## rock-salt sodium fluoride in No. 225
WC results
average electron effective mass: 0.56 m_e